| crystal | case | theory | remark | out-of-plane dipole change per cell with the reaction products still adsorbed (relative to the surface before reaction, positive outwards) [e Å] |
|---|---|---|---|---|
| α-cristobalite SiO2(101) with 4.9 single silanols per nm² | etch step (*O)2HfF2 + HF(g) → (*O)HfF3 + *OH (HF breaking the Hf-O back bond; once the site has reacted with 1 HF; Hf in place of the reacting Si atom; the site also has a dative bond to *OH), 1.63 nm² cell | r²SCAN+rVV10 | the path runs on past a lower adduct | 0.07 |